First-principles data

interstitial H near the interface of amorphous Al2O3 on bixbyite In2O3(001), 7.3 Å into the bixbyite In2O3 from interface 1, bonded to 1 O at charge +1, bonded to 2 In at charge -1 by HSE06 (remark: one site in one model; its depth differs with its charge; this method missed its lab check) → effective correlation energy U (charge 0) -3.15 eV
bulk InP (F-43m) in which 3.7% of the phosphorus sites are occupied by germanium (impurity density 7.3×10²⁰ cm⁻³), periodically arranged neutral impurities, cell dimensions from r2SCAN+rVV10 for the undoped crystal, no spin-orbit interaction by TASK on r2SCAN geometries (remark: not checked against measurements) → Fermi level below the valence band edge (undoped host with as many holes in rigid bands) 0.205 eV, density of states at the Fermi level (undoped host with as many holes in rigid bands) 5.5e+21 per eV per cm³